I1 K2 N3 (space group P4/mbm); r2SCAN; nearest neighbours (N–N) 1.18 Å; nearest neighbours (K–N) 2.97 Å; nearest neighbours (K–I) 3.67 Å
C<sub>12</sub>H<sub>8</sub>Cl<sub>2</sub>N<sub>4</sub>Ni (space group Fdd2); r2SCAN+rVV10; nearest neighbours (C–H) 1.08 Å; nearest neighbours (C–N) 1.16 Å; nearest neighbours (C–C) 1.38 Å; nearest neighbours (Ni–N) 2.06 Å; nearest neighbours (Ni–Cl) 2.40 Å
C7H14O6P2 (space group C2/c); r2SCAN+rVV10; nearest neighbours (C–H) 1.09 Å; nearest neighbours (C–O) 1.45 Å; nearest neighbours (P–O) 1.48 Å; nearest neighbours (C–C) 1.53 Å
C1 Ga1 La4 (space group Cmc2<sub>1</sub>); r2SCAN; nearest neighbours (La–C) 2.49 Å; nearest neighbours (La–Ga) 3.29 Å
C<sub>6</sub>H<sub>7</sub>ClO<sub>4</sub>S (space group P2<sub>1</sub>2<sub>1</sub>2<sub>1</sub>); r2SCAN+rVV10; nearest neighbours (C–H) 1.09 Å; nearest neighbours (C–C) 1.33 Å; nearest neighbours (O–S) 1.43 Å; nearest neighbours (C–O) 1.47 Å; nearest neighbours (C–Cl) 1.74 Å
Y3PdSn3 (space group C2/m); r2SCAN; nearest neighbours (Pd–Sn) 2.65 Å; nearest neighbours (Sn–Sn) 2.96 Å; nearest neighbours (Y–Sn) 3.04 Å
Cs1 I6 Np1 V1 (space group P312); r2SCAN+U+rVV10; nearest neighbours (V–I) 2.88 Å; nearest neighbours (Np–I) 3.11 Å; nearest neighbours (Cs–I) 3.77 Å
Bi2 Hf1 Mg1 Ni2 (space group I-42d); r2SCAN; nearest neighbours (Hf–Ni) 2.62 Å; nearest neighbours (Ni–Bi) 2.66 Å; nearest neighbours (Mg–Ni) 2.75 Å
Al1 B1 La2 Pd6 (space group R-3m); r2SCAN; nearest neighbours (Pd–B) 2.10 Å; nearest neighbours (Pd–Al) 2.56 Å; nearest neighbours (La–Pd) 3.01 Å
Cu2 Ge1 Pt5 (space group Pbam); r2SCAN; nearest neighbours (Pt–Ge) 2.52 Å; nearest neighbours (Pt–Cu) 2.63 Å
Cl2 F2 Hg1 Tl2 (space group I4/mmm); r2SCAN+rVV10; nearest neighbours (Hg–F) 2.33 Å; nearest neighbours (Hg–Cl) 2.53 Å; nearest neighbours (Tl–F) 2.98 Å
Ba2NiTaO6 (space group Fm-3m); r2SCAN+U; nearest neighbours (Ta–O) 1.99 Å; nearest neighbours (Ni–O) 2.04 Å; nearest neighbours (Ba–O) 2.85 Å
Cr3 Ga1 S5 (space group P1); r2SCAN; nearest neighbours (Cr–S) 2.33 Å; nearest neighbours (Ga–S) 2.57 Å
Ba1 Mn3 O24 Sr7 Ti5 (space group Cm); r2SCAN+U; nearest neighbours (Mn–O) 1.90 Å; nearest neighbours (Ti–O) 1.92 Å; nearest neighbours (Sr–O) 2.66 Å; nearest neighbours (Ba–O) 2.77 Å
HfZr3O (space group Pm-3m); r2SCAN; nearest neighbours (Zr–O) 2.27 Å; nearest neighbours (Hf–Zr) 3.21 Å
In2 Mg1 O6 Sn1 (space group R3); r2SCAN; nearest neighbours (Sn–O) 2.04 Å; nearest neighbours (Mg–O) 2.06 Å; nearest neighbours (In–O) 2.12 Å
Co1 Cu1 Hf2 (space group Fm-3m); r2SCAN; nearest neighbours (Hf–Co) 2.77 Å; nearest neighbours (Hf–Cu) 2.77 Å
Ba2 Rh1 Zn1 (space group R3m); r2SCAN+rVV10; nearest neighbours (Rh–Zn) 2.56 Å; nearest neighbours (Ba–Rh) 3.30 Å; nearest neighbours (Ba–Zn) 3.31 Å
Hf1 Zn2 (space group P-62m); r2SCAN; nearest neighbours (Zn–Zn) 2.51 Å; nearest neighbours (Hf–Zn) 2.78 Å
Ca3Zn3Al8 (space group Immm); r2SCAN; nearest neighbours (Zn–Al) 2.59 Å; nearest neighbours (Al–Al) 2.68 Å; nearest neighbours (Ca–Zn) 3.14 Å; nearest neighbours (Ca–Al) 3.16 Å
Al1 Ir2 O6 (space group P321); r2SCAN; nearest neighbours (Al–O) 1.86 Å; nearest neighbours (Ir–O) 1.96 Å
F6 Rb3 Ru1 (space group P-1); r2SCAN; nearest neighbours (Ru–F) 1.98 Å; nearest neighbours (Rb–F) 2.67 Å
Br8 Na1 Np1 Pb2 (space group P2/m); r2SCAN+U; nearest neighbours (Np–Br) 2.91 Å; nearest neighbours (Pb–Br) 2.94 Å; nearest neighbours (Na–Br) 3.01 Å
Ga1 Mo1 Pt6 (space group P4/mmm); r2SCAN; nearest neighbours (Mo–Pt) 2.76 Å; nearest neighbours (Pt–Pt) 2.76 Å; nearest neighbours (Pt–Ga) 2.78 Å
Co1 Mn4 V5 (space group P4/mmm); r2SCAN; nearest neighbours (V–Co) 2.52 Å; nearest neighbours (V–Mn) 2.56 Å
Pd8GaSi2 (space group C2/m); r2SCAN; nearest neighbours (Pd–Si) 2.35 Å; nearest neighbours (Pd–Ga) 2.51 Å
Al1 Li2 Na3 O8 Si2 (space group Cmce); r2SCAN; nearest neighbours (Si–O) 1.59 Å; nearest neighbours (Al–O) 1.74 Å; nearest neighbours (Li–O) 1.89 Å; nearest neighbours (Na–O) 2.21 Å
Cl6 Na2 Np1 Rb1 (space group R3); r2SCAN+U; nearest neighbours (Na–Cl) 2.75 Å; nearest neighbours (Np–Cl) 2.77 Å; nearest neighbours (Rb–Cl) 3.20 Å
F6 Na1 Pd1 (space group R-3); r2SCAN; nearest neighbours (Pd–F) 1.88 Å; nearest neighbours (Na–F) 2.29 Å
Cr4 Pu1 S8 (space group R-3m); r2SCAN; nearest neighbours (Cr–S) 2.39 Å; nearest neighbours (Pu–S) 2.69 Å
O7 Sn1 Ti2 Zn2 (space group Cmcm); r2SCAN; nearest neighbours (Ti–O) 1.79 Å; nearest neighbours (Zn–O) 1.95 Å; nearest neighbours (Sn–O) 2.17 Å
Ga3 K2 (space group I4/mmm); r2SCAN; nearest neighbours (Ga–Ga) 2.51 Å; nearest neighbours (K–K) 3.21 Å; nearest neighbours (K–Ga) 3.46 Å